First-principles data

1. orthorhombic AuCl$_{10}$Cs$_4$Sb (Cmmm): r2SCAN+rVV10 volume 34 Å³/atom
2. tetragonal AlGe$_2$Zr$_2$ (P4/mbm): r²SCAN magnetic moment 0.0 μB/atom
3. β-FeNaO$_2$, transition: Néel: r2SCAN+U fit to orders Curie-Weiss temperature by the fit to orders -1175 K, magnon bandwidth by the fit to orders 117 meV, magnon speed by the fit to orders 35.6 km/s
4. tetragonal Fe$_2$Ni$_2$Y (I4/mmm): PBE formation energy -0.1 eV/atom